DFT results

Q: What does RPBE//rev-vdW-DF2 give for the reaction CH2CHC* → CHCHC* + H* on Ru(10-15) (remark: not checked against measurements)?
A: The reaction energy (each species adsorbed separately) is -0.28 eV.

Task: estimate the r²SCAN+rVV10//rev-vdW-DF2 result for the decomposition step of surface-bound cyclic CCHCH(O)CHCHCH to cyclic CCCH(O)CHCHCH plus adsorbed H on Mo(110) (remark: not checked against measurements).
Answer: reaction energy (each species adsorbed separately) -0.18 eV

Q: What does optB88-vdW//rev-vdW-DF2 give for the reaction Ni(cyclo[CCHCHCHCH])(CH2CHCH2)* → Ni(CH2CHCH2)* + cyclo[CCHCHCHCH]* on Ni-terminated δ-Ni2Si(100) (axes b < a < c) (remark: this method puts whole depositions too far uphill)?
A: The reaction energy (each species adsorbed separately) is 0.44 eV.

Task: estimate the r²SCAN+rVV10//rev-vdW-DF2 result for the reaction Al(CH3CH(CH2)CH3)2(acac)* → Al(CH3CH(CH2)CH3)2* + acac* on Al-terminated θ-CuAl2(001) (acac: acetylacetonate) (remark: this method puts whole depositions too far uphill; the surface itself rearranges).
Answer: reaction energy (each species adsorbed separately) 0.36 eV

Q: What does RPBE//rev-vdW-DF2 give for the surface step CH3N(CH2)CH2CN(CH3)CH3* + O* → CH3N(CH)CH2CN(CH3)CH3* + OH* on the (111) face of nickel (remark: not checked against measurements)?
A: The reaction energy (each species adsorbed separately) is 0.33 eV.

Task: estimate the optB88-vdW//r²SCAN+rVV10 result for the reaction N-H* + Hf(OiPr)4 → N-Hf(OiPr)3* + iPrOH (Hf(OiPr)4 = tetraisopropoxohafnium) at a full inhibitor layer of acetylacetone (enol) (bound by Hacac + NH2* → C5H7O2* + NH3; 3.4 per nm²), less one molecule per cell, on NH2/NH-terminated amorphous Si3N4 (4.3 NH2/nm², 4.3 NH/nm²) (simulation cell cross-section 1.16 nm²) (remark: not checked against measurements; its edge-sharing tetrahedra may be unusually reactive; one patch of a glass that a learned potential made; the slab has a lower form).
Answer: reaction energy (from the separated reactants to the separated products) 0.84 eV

Q: What does ωB97M-V//r²SCAN+rVV10 give for the reaction Si-H* + MoO2Cl2 → Si-Cl* + MoHO2Cl on SiC (4H polytype, (0001) surface, one H bound to each top Si) (simulation cell cross-section 0.98 nm²) (remark: not checked against measurements; on the hexagonally stacked one of this polytype's two terraces)?
A: The reaction energy (from the separated reactants to the adsorbed products) is -0.16 eV, the reaction energy (from the separated reactants to the separated products) is 0.15 eV and the desorption energy of the gaseous product is 0.31 eV.

Task: estimate the rev-vdW-DF2 result for the reaction Ir(acac)3* + H* → Ir(acac)2* + Hacac* on Ir(211) (Hacac: acetylacetone (enol), acac: acetylacetonate) (remark: this method puts whole depositions too far uphill).
Answer: reaction energy (each species adsorbed separately) -2.79 eV